Simulation summary

KYCu₂B₂S₆ (P-3, No. 147)
functional: HSE06
calculated min. direct gap: 2.98 eV
theoretical density: 2.79 g cm⁻³

tantalum(V) oxide (C2/c, No. 15)
functional: r2SCAN, harmonic
lowest Γ-point optical phonon frequency (r2SCAN, negative if imaginary): 27 cm^-1
highest q = 0 phonon frequency from the analytic part of the r2SCAN dynamical matrix: 997 cm^-1
min. cell-doubling phonon freq. (r2SCAN, imaginary as negative): 19 cm^-1
frequency of the leading phonon instability in r²SCAN (negative, 0 if no mode is unstable): 0 cm^-1
maximum phonon frequency (r2SCAN): 1021 cm^-1
average phonon frequency (r2SCAN): 364 cm^-1

In₃Te₂Se₂ (C2/m, No. 12)
functional: r2SCAN+rVV10, from the Fermi surface
mean plasma energy ħω_p: 3.46 eV

SbTe2 (C2/m), temperature: 900, bands: hse06, carriers: electrons, doping: 19
functional: perturbation theory (r2SCAN)
high-frequency dielectric constant used as input to AMSET: 23.7

ZrMo6O20 (P-1)
functional: r2SCAN
formation energy per atom: -2.25 eV/atom

ordered ScTe₀.₅Se₀.₅ (R3m, No. 160)
functional: r2SCAN
rigidity modulus: 47 GPa
elastic modulus: 117 GPa

SrAg₄Sb₂ (R-3m, No. 166), compare: mixture
functional: RPBE
RPBE band gap: 0.00 eV

ZrCo₃Ge₂ (C2/m, No. 12)
functional: r2SCAN
formation energy per atom: -0.33 eV/atom

YAl(BO₃)₂ (R-3, No. 148)
functional: r2SCAN
high-frequency dielectric constant ε_∞ (r2SCAN): 3.16

Sc₂Au₃Al₅ (Cmc2₁, No. 36)
functional: r2SCAN
K_0: 113 GPa

disodium trisulfide (C2/c, No. 15)
functional: r2SCAN
high-frequency dielectric constant ε_∞ (r2SCAN): 4.39

Sr₂Rh (I4/mcm, No. 140)
functional: r2SCAN
theoretical density: 4.97 g cm⁻³
E_compound − E_competing phases: 69 meV/atom
E_coh: 3.15 eV/atom
electronic density of states at the Fermi level N(E_F): 0.63 per eV per atom

Ti4V2O13 (C2/c)
functional: HSE06
calculated band gap: 2.98 eV

Ca2ScNbO6 (R3)
functional: r2SCAN
theoretical density: 4.18 g cm⁻³
E_compound − E_competing phases: 19 meV/atom
E_coh: 6.57 eV/atom

La3Co2Ge2H3O (Imm2)
functional: r2SCAN
theoretical density: 6.44 g cm⁻³
E_coh: 4.63 eV/atom
electronic density of states at the Fermi level N(E_F): 0.368 per eV per atom

Li3N2 (Immm)
functional: r2SCAN
total magnetic moment per atom: 0.00 μB/atom

La₃AgIn₂Te₈ (I-42d, No. 122)
functional: r2SCAN
K_0: 37 GPa

Cs2InPO4 (P213)
functional: HSE06
V/N: 22.1 Å^3/atom

Ca₄MgIr (F-43m, No. 216)
functional: r2SCAN
rigidity modulus: 15 GPa
elastic modulus: 39 GPa

nickel monophosphide (Pbca, No. 61), (111) surface plane, without spin polarization
functional: r2SCAN
γ_surf: 1.29 J/m²

CaEuCdSb2 (Cmc21)
functional: r2SCAN+rVV10
rigidity modulus: 21 GPa
elastic modulus: 52 GPa

MnNi4Be3 (P4/mmm)
functional: r2SCAN
theoretical density: 6.95 g cm⁻³
E_compound − E_competing phases: 5 meV/atom
E_coh: 4.57 eV/atom
electronic density of states at the Fermi level N(E_F): 0.26 per eV per atom

Sn₂OIF (Ccc2, No. 37)
functional: r2SCAN
total magnetic moment per atom: 0.00 μB/atom

ScSbSe (P4/nmm, No. 129)
functional: r2SCAN
V/N: 24.4 Å^3/atom